First-principles data

Compound; Symmetry; Method; Calculated widest band gap in the vicinity of the Fermi level [eV]; Calculated HOMO-LUMO gap [eV]
Bi2O2Se; I4/mmm; TM; 0.577; 0.577